Formula, Space group, System, Functional, Result
Ta10Ge3Si3, Fmm2, +2.4% uniaxial deformation along [100], DFT-LDA, theoretical E_gap 0.00 eV
Cd2SeTe, P3m1, -, r2SCAN meta-GGA, average volume per atom 32.0 Å³ per atom
PdSe (palladium monoselenide), P4_2/m, -, RPBE, "near-Fermi-level density of states (DOS, window half-width ≈ 0.4 eV) 0.206 states/eV per atom"
NbWMo2, Pm, +3% biaxial strain in the (001) plane, GGA-PBE, average volume per atom 16.9 Å³ per atom